Computed values

harmonic transition-state theory on optB88-vdW//rev-vdW-DF2 predicts that the reaction CH3OH* → CH3* + OH* on Si/Ti-terminated C54-TiSi2(131) (axes a < b < c) (remark: the same calculation in rev-vdW-DF2 missed its lab check on barriers) has a 200 °C forward rate constant, log10(k/s⁻¹) of 2.7, a 300 °C forward rate constant, log10(k/s⁻¹) of 4.8, a 400 °C forward rate constant, log10(k/s⁻¹) of 6.2, a log10 of the reverse rate constant in s⁻¹ at 300 °C, per site at unit coverages of -7.7 and a log10 of the reaction probability per incident gas molecule at 300 °C of -0.2.
LAK on r²SCAN geometries predicts that an O atom (bonded to 1 In and 2 Ga; 2.83 Å from the defect) at an O vacancy with one H 2.8 Å away (charge -1; as H on metal; the missing O was bonded to 2 In, 1 Ga and 1 Zn; the metals nearest to the vacant site are In at 1.5 Å, In at 2.1 Å, Zn at 2.2 Å, Ga at 2.2 Å and Ga at 3.4 Å) in amorphous phase of In-Ga-Zn-O with 3:1:2 cation stoichiometry (remark: such values missed their lab check; a learned potential made the glass; metals trap two of the electrons, and in HSE06 such forms are almost never as stable as charge +1) has a C_Q(¹⁷O) of 3.73 MHz.
r²SCAN+rVV10 gives N2H4 adsorbed on Si(110), with one H on each top Si atom (coverage 0.80 per nm², intact) (remark: not checked against measurements) an adsorption energy (negative if bound) of -0.26 eV.
a collision-limit estimate on ωB97M(2)//PBE0-D3(BJ) predicts that the gas-phase reaction [Y(OMe)3]2 → 2 Y(OMe)3 (remark: not checked against measurements) has an upper bound on log10(k∞/s⁻¹) at 200 °C of -8.5, an upper bound on log10(k∞/s⁻¹) at 300 °C of -3.5 and an upper bound on log10(k∞/s⁻¹) at 400 °C of 0.0.
r²SCAN+rVV10 predicts that the reaction OH* + H* → O* + H2(g) (elimination from an adsorbed fragment; the group's H leaves with the other site's H, and its O atom bonds to that site) at two bonded surface atoms (Al-OH and N-H) on otherwise clean AlN(10-10) (calculated in a cell of 1.23 square nanometers) (remark: its electronic state is in doubt) has a ΔE_ZPE for the activation barrier of -0.24 eV.
PBE0-D3(BJ)//ωB97X-D3(BJ) predicts that the Ta(NH2)2F3···NH3 precursor complex on the gas-phase protolysis pathway to Ta(NH2)3F2 + HF (total electron spin 0) (remark: not checked against measurements) has a H(298 K) − ΣH(free reactants, 298 K) of -82.5 kJ/mol.
transition-state theory on r²SCAN+rVV10 predicts that an isolated titanium adatom on the (110) surface of copper subjected to 1.5% tensile biaxial strain (remark: not checked against measurements; the adatom is metastable, as it's lower once it enters or rearranges the surface) has a site-to-site jump frequency per path along the second-easiest direction at 25 °C of 2.5e-13 s⁻¹, a site-to-site jump frequency per path along the second-easiest direction at 100 °C of 2.9e-08 s⁻¹, a site-to-site jump frequency per path along the second-easiest direction at 250 °C of 0.017 s⁻¹ and a site-to-site jump frequency per path along the second-easiest direction at 400 °C of 27 s⁻¹.
HSE06 gives a Si dangling bond (backed by one Ge, one O and one Si) near the interface of HfO2/SiO2 on Si0.5Ge0.5(001) strained to Si (0.7 Å into the Si0.5Ge0.5 from interface 1, the upper (001) face of Si0.5Ge0.5 against SiO2, total charge 0, reaction: Si• + HCl → Si-Cl + H) (remark: one path at one site in one model; not checked against measurements) a ΔE_rxn (separated reactants → separated products) of 0.75 eV.
r²SCAN+rVV10 predicts that the removal of one surface atom as GaF3(g) on GaN(10-10) with one F on each top Ga and one H on each top N, after 6.1 N per nm² are each replaced by 3 F (simulation cell with a 0.99 nm² cross-section parallel to the surface) (remark: not checked against measurements; an upper bound) has a ΔE_removal at the most favorable site found, with any ligands drawn from the surface of 3.02 eV.
r²SCAN + transition-state theory with a kT/h prefactor gives a Si dangling bond (backed by three Si, a centre of the Pb family) near the interface of SiO2 on Si(001) (model 2) (1.1 Å into the Si from interface 1, total charge -1, reaction: Si-H → H in one of that atom's back bonds) (remark: one path at one site in one model; a carrier stays in the bands, so the reacting atoms have another charge; the same calculation in HSE06 missed its lab check) a lg(k_f/s⁻¹), ZPE-corrected, at 125 °C of -7.2, a lg(k_f/s⁻¹), ZPE-corrected, at 400 °C of 1.2, a log10 of the ZPE-corrected reverse rate constant in s⁻¹ at 125 °C of 10.6 and a log10 of the ZPE-corrected reverse rate constant in s⁻¹ at 400 °C of 11.8.
LAK on r²SCAN geometries predicts that an O atom (bonded to 2 In and 1 Ga; 2.72 Å from the defect) at an O vacancy holding one H (charge +1; as H on metal; the missing O was bonded to 2 In and 2 Ga; nearest metals In at 1.9 Å, Ga at 2.0 Å, In at 2.1 Å, Ga at 2.9 Å and Ga at 3.6 Å) in amorphous oxide of In and Ga in the atomic ratio 2:1 (remark: such values missed their lab check; a learned potential made the glass; includes a lasting rearrangement of the glass) has a C_Q(¹⁷O) of 4.53 MHz.
LAK on r²SCAN geometries predicts that an O atom (bonded to 1 Ga and 3 Zn; 3.16 Å from the defect) at an O vacancy (charge +2; the missing O was bonded to 2 Ga and 1 Zn; nearest metals Ga at 2.0 Å, Zn at 2.5 Å, Zn at 3.1 Å, Ga at 3.2 Å and Zn at 3.4 Å) in amorphous phase of In-Ga-Zn-O with 1:3:6 cation stoichiometry (remark: such values missed their lab check; a learned potential made the glass; includes a lasting rearrangement of the glass) has a C_Q(¹⁷O) of 3.40 MHz.
PBEsol gives the band of the rock of CH3 bonded to Si (the 2nd highest in wavenumber of 3 such; one mode per cell) at the reacting site after the step O-H* + SiMe3(OEt) → O-SiMe2(OEt)* + CH4 on (101)-oriented alpha-cristobalite SiO2 with 4.9 Q3 Si-OH surface sites per nm² (cell covering 1.6 square nanometres) (remark: such values missed their lab check in r2SCAN+rVV10; the product may have lower forms) a band position (harmonic approximation) of 702 cm^-1.
r²SCAN ΔSCF on HSE06 geometries gives an N atom (bonded to 3 Si at 1.65 to 1.71 Å; 4.6 Å from the defect's centre; 3.7 Å into the amorphous Si3N4 from the interface at the N face (000-1) of Al0.25Ga0.75N) at an N vacancy (charge -1; 0.8 Å into the Al0.25Ga0.75N from the interface at the N face (000-1) of Al0.25Ga0.75N) in a stack of Al0.25Ga0.75N with Si3N4 films on its polar faces (remark: atoms' shifts narrowly missed their lab check; one small model of the interface) a N 1s core-level shift relative to the same atom in the defect-free structure of -0.35 eV.
PBEsol ΔSCF on HSE06 geometries gives an O atom (bonded to 2 Al at 1.70 to 1.72 Å with an angle of 145°; 2.6 Å from the defect's centre; 1.8 Å into the amorphous Al2O3 from the interface) at an O vacancy (charge 0; 0.6 Å into the amorphous In3GaZn2O8 from the interface) in a stack of amorphous Al2O3/amorphous In3GaZn2O8 heterostructure (remark: atoms' shifts narrowly missed their lab check; one small model of the interface) an O 1s core-level shift relative to the same atom in the defect-free structure of 0.10 eV, an O 1s core-level shift in the initial-state approximation, with respect to the same atom in the absence of the defect of 0.37 eV and a ΔE_B^final(O 1s), screening term only, vs. the same atom without the defect of -0.27 eV.
HSE06 gives the complex formed by phosphorus at the silicon position and a germanium vacancy defect in zinc-blende SiGe (atomically ordered alloy, net magnetization 0 μB/cell (q = -1), 1 μB/cell (q = -2)) (remark: the same atoms are lower as another defect) a (−1/−2) CTL above the VBM of 1.04 eV and a (−1/−2) CTL below the CBM of 0.05 eV.
r²SCAN with half a core hole gives an O atom (neighbours Ga at 1.85 Å (which has 4 O), Ga at 1.91 Å (4 O), In at 2.29 Å (5 O); 1.82 Å from the defect) at an O vacancy (charge +2; the missing O was bonded to 1 In, 2 Ga and 1 Zn; nearest metals Ga at 1.9 Å, Ga at 2.2 Å, Zn at 2.3 Å, In at 2.7 Å and Ga at 3.0 Å) in amorphous phase of In-Ga-Zn-O with 2:3:1 cation stoichiometry (1 eV broadening, energies calibrated against the measured ZnO peak) (remark: not checked against measurements; a learned potential made the glass) an O K-edge absorption cross section at the 1st of 5 peaks of 1.06 Mb, an absolute height of the 2nd of 5 peaks in the oxygen K-edge absorption spectrum of 1.05 Mb, a peak absorption cross section σ_peak at the oxygen K edge (3rd peak out of 5) of 0.75 Mb, a photoabsorption cross-section σ at O K-edge peak 4 of 5 of 0.51 Mb and a photoabsorption cross-section σ at O K-edge peak 5 of 5 of 0.46 Mb.
rev-vdW-DF2 gives the dissociation step *CCCHCHCHCC → *CCHCHCHCC + *C on the (100) facet of Rh (remark: this method missed its lab check; the barrier may be far too high, as the path may not begin at the reactant's lowest pose) an E_a from the adsorbed reactant of 1.48 eV.
rev-vdW-DF2 predicts that the reaction Si3H8* → SiH3SiH2* + SiH3* on Ni/Si-terminated NiSi(111) precovered with 8.6 CO per nm² (1.16 nm² of surface per periodic cell) (remark: not checked against measurements; the surface itself rearranges; the layer rearranges into a higher form than its reference, and a lower one may exist) has an energy change of the surface reaction, each species adsorbed on its own of 0.12 eV.
LAK on r²SCAN geometries gives an O atom (bonded to 3 In and 1 Zn; 3.14 Å from the defect) at an O vacancy (charge 0; the missing O was bonded to 3 In; nearest metals In at 1.9 Å, In at 2.0 Å, In at 2.6 Å, Ga at 2.7 Å and Ga at 3.2 Å) in amorphous phase of In-Ga-Zn-O with 2:1:3 cation stoichiometry (remark: such values missed their lab check; a learned potential made the glass) a C_Q(¹⁷O) of 2.07 MHz.
LDA predicts that a bilayer of GaSe-type Ga2SSe (S-Ga-Ga-Se from the bottom) on GaS midway between AbbA BccB and AbbA CaaC stacking (stacking sequence read from the bottom up, capital letters denote anions, lattice-matched by strain) (remark: not checked against measurements) has a ΔE_stack w.r.t. AbbA BccB of 14.58 meV per unit cell, an interlayer gap Δz between the interfacial atomic planes of 3.135 Å and a dipole potential step (upper vacuum relative to lower vacuum) of 211.1 mV.
HSE06 on r²SCAN geometries predicts that an O atom (bonded to 1 In and 2 Ga at 1.92 to 2.07 Å) in amorphous In-Ga-Zn oxide (In:Ga:Zn = 1:2:1) (defect-free, quenched sample 8) (remark: such values missed their lab check; a learned potential made the glass) has a C_Q(¹⁷O) of 5.53 MHz.
transition-state theory with Eckart tunneling on ωB97M-V//ωB97X-D3(BJ) predicts that the gas-phase silylation ScCp2Cl + Si2H6 → Sc(SiH3)Cp2 + SiH3Cl (remark: not checked against measurements) has a log₁₀ reaction probability per collision (100 °C, high-pressure limit) of -21.4, a log₁₀ reaction probability per collision (200 °C, high-pressure limit) of -18.3, a log₁₀ reaction probability per collision (300 °C, high-pressure limit) of -16.3 and a log₁₀ reaction probability per collision (400 °C, high-pressure limit) of -14.9.
LAK with a full core hole on r²SCAN geometries gives an O atom (neighbours Ga at 1.85 Å (which has 4 O), Ga at 1.87 Å (4 O), In at 2.21 Å (5 O); 2.94 Å from the defect) at an O vacancy (charge 0; the missing O was bonded to 2 In and 1 Ga; nearest metals Ga at 1.8 Å, In at 1.8 Å, In at 2.7 Å, Ga at 2.9 Å and Zn at 3.3 Å) in low-density a-InGaZnO4 (ρ = 5.53 g/cm³) (remark: such values missed their lab check; a learned potential made the glass) a change in oxygen K-edge X-ray absorption onset energy from that of the same atom without the defect of -0.17 eV and an O K-edge XAS centroid shift vs. the same atom in the defect-free structure of 0.13 eV.